Calculated properties

Task: estimate the LDA result for a (101̄0)-oriented surface of RbC₈ in #191 (4.3 Å thick).
Answer: ⟨dNN⟩ 1.455 Å, separation of the film's two opposite outermost atomic planes 3.415 Å and min. internuclear distance 1.233 Å

Q: What does GGA-PBE give for a (101̄0)-oriented surface of HfN in #194 (10.9 Å thick)?
A: The ⟨dNN⟩ is 2.231 Å, the separation of the film's two opposite outermost atomic planes is 9.589 Å and the min. internuclear distance is 2.185 Å.

Q: What does GGA-PBEsol give for a (110)-oriented surface of ScCuSe₂ in #122 (8.0 Å thick)?
A: The ⟨dNN⟩ is 2.398 Å, the separation of the film's two opposite outermost atomic planes is 5.700 Å and the min. internuclear distance is 2.328 Å.

Q: What does GGA-PBE give for a (010)-oriented surface of SnBa₂ in #62 (11.4 Å thick)?
A: The ⟨dNN⟩ is 3.475 Å, the separation of the film's two opposite outermost atomic planes is 9.339 Å and the min. internuclear distance is 3.418 Å.

Q: What does GGA-PBE give for a (100)-oriented surface of InAg in #12 (12.2 Å thick)?
A: The ⟨dNN⟩ is 2.970 Å, the separation of the film's two opposite outermost atomic planes is 10.51 Å and the min. internuclear distance is 2.907 Å.

Task: estimate the r²SCAN result for a (110)-oriented surface of Zn₄MgO₅ in #139 (6.4 Å thick).
Answer: ⟨dNN⟩ 2.109 Å, separation of the film's two opposite outermost atomic planes 4.306 Å and min. internuclear distance 2.078 Å

Q: What does LDA give for a (112̄0) thin film of TaN (approx. thickness 7 Å, Nb instead of the outermost Ta)?
A: The ⟨dNN⟩ is 2.123 Å, the thickness t measured between outermost atomic centres is 5.678 Å and the separation between a replacement atom and the closest atom in the rest of the thin film is 2.044 Å.

Q: What does GGA-PBE give for a (100)-oriented surface of Al₂Mg in #63 (8.3 Å thick)?
A: The ⟨dNN⟩ is 2.874 Å, the separation of the film's two opposite outermost atomic planes is 6.935 Å and the min. internuclear distance is 2.833 Å.

Task: estimate the GGA-PBE result for a (101̄0)-oriented surface of nickeline (NiAs) in #194 (6.3 Å thick).
Answer: ⟨dNN⟩ 2.385 Å, separation of the film's two opposite outermost atomic planes 5.037 Å and min. internuclear distance 2.366 Å

Task: estimate the GGA-PBE result for an isolated sheet of SnGe₂Sb₆Se₆Te₆.
Answer: ⟨dNN⟩ 2.884 Å, thickness t measured between outermost atomic centres 11.09 Å, a 7.225 Å, average distance from Ge to its 3 nearest neighbors 2.646 Å and average distance from Sn to its 3 nearest neighbors 2.856 Å

Q: What does GGA-PBEsol give for a (010)-oriented surface of ScCu in #63 (9.9 Å thick)?
A: The ⟨dNN⟩ is 2.643 Å, the separation of the film's two opposite outermost atomic planes is 7.584 Å and the min. internuclear distance is 2.619 Å.

Task: estimate the GGA-PBEsol result for a (001)-oriented surface of α-VSr₂O₄ (12.6 Å thick).
Answer: ⟨dNN⟩ 2.101 Å, separation of the film's two opposite outermost atomic planes 10.24 Å and min. internuclear distance 1.891 Å

Task: estimate the rVV10 result for an isolated sheet of CoC₂N₂S₂ in #12 (3 ML).
Answer: ⟨dNN⟩ 1.410 Å, thickness t measured between outermost atomic centres 14.47 Å and average layer spacing d_avg 5.719 Å

Task: estimate the GGA-PBEsol result for the (100) surface of D022-TiGa3 in I4/mmm (5.6 Å film).
Answer: ⟨dNN⟩ 2.675 Å, separation of the film's two opposite outermost atomic planes 3.895 Å and min. internuclear distance 2.634 Å

Q: What does GGA-PBE give for a (112̄0)-oriented surface of SnZnPAs in #160 (4.1 Å thick)?
A: The ⟨dNN⟩ is 2.439 Å, the separation of the film's two opposite outermost atomic planes is 2.850 Å and the min. internuclear distance is 2.425 Å.

Q: What does GGA-PBE give for the (010) surface of Li2TaNbO6 in Amm2 (10.0 Å film)?
A: The ⟨dNN⟩ is 1.896 Å, the separation of the film's two opposite outermost atomic planes is 9.232 Å and the min. internuclear distance is 1.771 Å.